Compound & Space group & Case & Functional & Remark & Result \\
\hline
Cu2 Ni1 Sn4 & C2/m & - & HSE12 & - & theoretical energy band gap 0.0 eV \\
Al2 As1 In4 P5 & P3m1 & - & r²SCAN & - & cell volume per atom 24 Å^3/atom \\
Mg1 Mn1 Ru2 & R-3m & - & GGA-PBEsol & - & bulk modulus B$_{0}$ 191 GPa \\
Ca4 O8 Si1 Sn1 & Cmmm & on the lattice of Ca4SiGeO8 & B3LYP & - & theoretical energy band gap 6.4 eV \\
Ca5 N2 S1 Se1 & Cm & - & RS-DDH & - & theoretical energy band gap 2.4 eV \\
Cr2 Hf1 N1 & Cm & - & GGA-PBEsol & doubtful & density of states within about 0.4 eV of the Fermi energy 0.829 states/eV per atom; spin polarisation of the electronic states near the Fermi level -5.73 %; maximum site-projected spin moment 1.084 μ_B; total-energy difference E − E(ordered Cmmm) 84.86 meV atom⁻¹ \\
Hg3 Se4 Te2 Zn3 & Cm & - & Stillinger-Weber (force field) & - & cell volume per atom 27 Å^3/atom \\
C12H4N2Te2 & P-1 & - & r2SCAN+D3(BJ) & doubtful & hole effective mass m$_{h}$* harmonically averaged over directions 3.029 m_e \\
HgPbS2 & P-4m2 & - & GGA-PBEsol & - & lowest zone-center optical phonon frequency (negative if imaginary) 14.78 cm^-1 \\
As3 Ga4 In1 P2 & R3m & - & r2SCAN+rVV10 & - & theoretical energy band gap 0.6 eV \\
silver metasilicate & P2$_{1}$2$_{1}$2$_{1}$ & - & r2SCANh & - & theoretical E$_{g}$^dir 1.767 eV \\
Mn1 Rb1 Te2 & I-4m2 & - & GGA-PBEsol & - & cell volume per atom 33 Å^3/atom \\